Calculated properties

When the neutral N vacancy in HfZnN2 [I-42d] (32-atom cell, from the pure elements) is calculated with r2SCAN+rVV10 (remark: doubtful: it includes the strain energy of another functional's geometry), the ΔEf is 4.07 eV.

When neutral antisite Te on the Cd sublattice (site 1 of 5) in Zn2Cd5Te7 [R3m] (42-atom cell, from the pure elements) is calculated with DFT-HSE06 (remark: doubtful: it includes the strain energy of another functional's geometry), the ΔEf is 2.70 eV.

We ran r2SCAN+D3(BJ)-ATM on a neutral native In interstitial in Al3In4PAs6 [R3m] (42-atom cell, from the pure elements) (remark: doubtful: it includes the strain energy of another functional's geometry) and found that its ΔEf is 3.49 eV.

When neutral antisite Ga on the In sublattice (site 1 of 2) in Ga2In3N5 [Imm2] (30-atom cell, from the pure elements) is calculated with DFT-r2SCAN, the ΔEf is -0.98 eV.

When neutral antisite In on the Ga sublattice (site 1 of 3) in Ga3In3Se5Te [P3m1] (48-atom cell, from the pure elements) is calculated with rVV10, the ΔEf is 0.27 eV.

When a neutral Al vacancy (site 1 of 5) in Ag5Al7 [Pm] (24-atom cell, Al-rich) is calculated with MACE-MPA-0 (machine-learned potential), the ΔEf is 0.52 eV.

We ran DFT-r2SCAN on neutral antisite In on the Al sublattice (site 3 of 3) in Al5InAs6 [R3] (24-atom cell, from the pure elements) and found that its ΔEf is 0.65 eV.

When the neutral F interstitial in GaBiSe3 [P-1] (30-atom cell, from the pure elements) is calculated with DFT-r2SCAN (remark: doubtful: it includes the strain energy of another functional's geometry), the ΔEf is -2.33 eV.